First-principles data

crystal	symmetry	functional	average partial charge on titanium by Bader partitioning [e]	average partial charge on gallium by Bader partitioning [e]
tetragonal Ga2Ti	I41/amd	r2SCAN meta-GGA	1.15	-0.57